## LuInOSe2 [Aem2], on the lattice of LaInOSe2
HSE06 hybrid DFT results
calculated minimum direct band gap: 1.631 eV